DFT results

Q: What does r2SCAN with HSE06 band edges give for a silicon dopant on an aluminum site in α-AlF₃ (space group R-3c) (remark: this method missed its lab check)?
A: The maximum stable charge state, q_max is 1 e and the lower limit of the stable charge states is -1 e.

Task: estimate the DD-RSH-CAM result for Ca on Ta's site in B-Ta2O5 (space group C2/c) (remark: a further charge may be stable).
Answer: maximum stable charge state, q_max 0.00 e and lower limit of the stable charge states -3 e

Task: estimate the HSE result for a germanium dopant on an arsenic site in AlAs (remark: a charge may not be stable; not checked against measurements).
Answer: maximum stable charge state, q_max 1 e

Q: What does HSE give for a strontium dopant on a molybdenum site in 2H-MoS₂ (remark: a further charge may be stable)?
A: The maximum stable charge state, q_max is 0.00 e.

Task: estimate the HSE result for N on O's site in beta-Ga2O3 (space group C2/m) (on the 4i site with 3 Ga neighbours at a mean 1.87 Å) (remark: not checked against measurements).
Answer: maximum stable charge state, q_max 1 e and lower limit of the stable charge states -1 e

Task: estimate the r2SCAN with HSE06 band edges result for a fluorine interstitial in anatase TiO₂ (remark: a lower state may be missing; a charge may not be stable; the carriers may be the host's own).
Answer: maximum stable charge state, q_max 3 e

Q: What does HSE give for substitutional Cl on the Se site in freestanding 1T-PtSe₂ monolayer?
A: The highest thermodynamically stable charge state is 1 e and the lower limit of the stable charge-state range is -1 e.

Q: What does DD-RSH-CAM give for Re on C's site in 3C-SiC (space group F-43m) (remark: a further charge may be stable)?
A: The maximum stable charge state, q_max is 3 e and the lower limit of the stable charge states is 0.00 e.